First-principles data

Formula	Symmetry	Case	Theory	Remark	Result	lab value
ordered W0.5Mo0.5Al	Pmmm	-	DFT (LDA)	-	density of states within about 0.2 eV of the Fermi level 0.618 states/eV per atom	-
SbAsN6	R3	+0.5% uniaxial strain along [11-20]	DFT-PBEsol	without LO-TO splitting	highest zone-center phonon 911 cm-1	-
Al2La6O	Fm-3m	+0.75% uniaxial strain parallel to [110]	HISS	-	volume 30 Å³/atom	-
Ru2VZn	P4/mmm	under 8 GPa	DFT-HSE06	without LO-TO splitting	highest zone-center phonon 311 cm-1	-
CoMnNiPt	Pmmm	under biaxial strain of -0.75% in the (001) plane	DFT-HSE06	-	density of states within about 0.2 eV of the Fermi level 0.255 states/eV per atom; spin polarisation near the Fermi level -37.99 %; largest spin moment on one atom 4.217 μB; energy relative to the unstrained cell 0.876 meV/atom; mean in-plane stress, positive in tension -1.181 GPa	-
Hf2N6VZr3	P-62m	-	DFT-PBEsol	-	elastic constant C13 130.5 GPa; elastic constant C33 551.9 GPa; elastic constant C44 114.7 GPa; largest spin moment on one atom 0.402 μB; Poisson's ratio (Hill average) 0.260; longitudinal speed of sound in a polycrystal 7.027 km/s	-
ordered Sn0.25Ge0.75Se0.75Te0.25	Pm	-	r²SCAN+rVV10	-	lattice constant a 4.726 Å; lattice constant b 3.948 Å; lattice constant c 11.13 Å; density 5.608 g/cm³; mean distance to the nearest neighbour 2.618 Å; β of the conventional cell 90.52 °	-
ordered Cs0.5Rb0.5KSe	P4mm	-	DFT-r2SCAN	-	hole mass (harmonic mean over directions) 1.676 m_e	-
BaCaAu2	P4/mmm	-	HSE12s+SOC	-	density of states within about 0.2 eV of the Fermi level 0.531 states/eV per atom	-
orthorhombic InO4V	-	+1.5% (100) biaxial strain, out-of-plane dimension fixed	DFT-r2SCAN	-	static dielectric constant 9	-
InLaO3	P6_3/mmc	-2% uniaxial strain parallel to [11-20]	DD-PBE0	-	computed band gap 4.3 eV	-
ordered MgS0.25Se0.75	Pm-3m	-0.5% uniaxial strain parallel to [001]	DFT-PBEsol	without LO-TO splitting	highest zone-center phonon 252 cm-1	-
rhombohedral Sb	R-3m	+1.12% shear strain between [1-100] and [0001]	DFT-HSE06	-	computed band gap 0.0 eV	unstrained Sb (amorphous): band gap = 0.1 eV
Li4RaSb2	R-3m	-	DFT-HSE06	-	lowest optical phonon at the zone centre (negative if imaginary) 59.83 cm⁻¹	-
Cu2In	Cmcm	under biaxial strain of +1.5% in the (001) plane	CHGNet 0.3.0 (machine-learned potential)	-	lowest optical phonon at the zone centre (negative if imaginary) 39.45 cm⁻¹	-
F6LiRbZr	P312	-	r²SCAN+rVV10	-	computed band gap 7.8 eV	-
Mg6Bi2N	Fm-3m	-	r²SCAN+SOC	-	formation energy -0.3 eV/atom	-
ordered As2Te2Se0.5S0.5	P2/m	-	MACE-MPA-0+D3(BJ) (machine-learned potential)	without LO-TO splitting	highest zone-center phonon 218 cm-1	-
Al3IrTiW	Amm2	-	DFT-r2SCAN	-	formation energy -0.5 eV/atom	-
Zn4Se3Te	I-42m	-	vdW-DF3-opt1	-	formation energy -0.6 eV/atom	-
F6NaRb2Tl	R-3	-	DFT-r2SCAN	-	mean electronic relative permittivity 2.194; long-wavelength refractive index (mean over directions) 1.481; birefringence (extraordinary less ordinary index) -0.002	-
Ag2RhZn4	I4/mmm	-	LAK	doubtful: it includes the strain energy of another functional's geometry	formation energy -0.1 eV/atom	-
Cl4Ga2HgPb	C2/m	-	DFT-PBEsol	-	computed smallest direct gap 1.941 eV	-
AlNbO6Sr2	I4/m	uniaxial ε_[110] = +2.4%, ε_⊥ = 0	DFT-r2SCAN	doubtful	mean electronic relative permittivity 4.235; long-wavelength refractive index (mean over directions) 2.058	-